r²SCAN+rVV10 gives an unsupported 5-cation-layer (111) slab cleaved from ferroelectric o-HfO2 (Pca21) (biaxially strained by +3%, bare surfaces, polar axis [001]) (remark: not checked against measurements; includes the effect of the field from its faces' net charge) an excess stress per face along the cell's 7.32 Å edge (positive if tensile) of 1.59 N/m, an excess stress per face perpendicular to the cell's 7.32 Å edge (positive if tensile) of -0.61 N/m and a magnitude of the shear excess stress per face along the cell's 7.32 Å edge of 0.23 N/m.